Crystal; Symmetry; Case; Method; net atomic charge of V from Bader analysis, defect charge state +1 [e]; net atomic charge of V from Bader analysis, defect charge state 0 [e]; net atomic charge of V from Bader analysis, defect charge state -1 [e]; net atomic charge of V from Bader analysis, defect charge state -2 [e]
monoclinic ZrO2; P21/c; vanadium (V, which isn't a vacancy) on Zr's site; r²SCAN; 2.34; 2.18; 1.95; 1.59